Crystal & Symmetry & Case & Theory & Remark & Result \\
\hline
strontium iron zirconium oxide SrFe$_{2}$ZrO$_{6}$ & Pmn2$_{1}$ & (110) face, 8.8 Å thin film & WC & not the ground state & work function 3.40 eV \\
γ′-Ni3Al & Pm-3m & Fe substituting for Ni, 1 in 24 & HSE06 & - & electronic density of states near the Fermi level (within about 0.4 eV) 0.249 states/eV per atom; spin polarization P close to the Fermi level -5.03 %; total spin moment m$_{s}$ of the cell 11.62 μ_B; maximum spin magnetic moment on a single atom 3.107 μ_B \\
Ga3Al2N2P3 & I-4m2 & (100) surface, 7.2 Å film & r2SCAN+D3(BJ) & doubtful: the cells may differ in a second way, such as a distortion that only some of them made, so their differences needn't come from the stated change & surface energy σ 1.07 J m⁻² \\
C49 hafnium disilicide & - & - & r2SCAN+D3(BJ) & - & electronic density of states near the Fermi level (within about 0.4 eV) 0.252 states/eV per atom \\